Simulation summary

Crystal & Case & Theory & Remark & Core-level Ta 4f7/2 binding energy (from the Fermi level, calibrated to one measured line) [eV] \\
\hline
bare cubic TaN(100), distorted & surface Ta atom (bonded to H and 5 N; 0.6 Å below the adsorbate-free surface's top heavy atom; one of 3 alike) beside intact adsorbed SiH3(NiPr2), coverage 0.65 per nm² & r2SCAN ΔSCF on r2SCAN+rVV10 geometries & its lab check passed, but had no case like this; the thin slab distorts; the surface is metastable, as it has a lower form; the slab is probably too thin, so it may be 0.4 eV off; its calibration, in a metal, may not carry over; at best metastable, as a reacted form is lower & 23.75 \\